Simulation summary

- Gd10Lu3Sc3O24 (R-3): r²SCAN shear modulus G 63 GPa, Young's modulus of elasticity 165 GPa